Simulation summary

r²SCAN+rVV10 gives 1,3-dimethylimidazol-2-ylidene adsorbed on TiN(111), with a full layer of O in the places of the next N, and H on one O in three (coverage 1.08 per nm², reacted: C5H9N2 (with H from the surface, unbound)) (remark: an idealized termination) a Σq_Bader over the original adsorbate atoms of 0.75 e and a change in surface work function due to the adsorbate of -1.91 eV.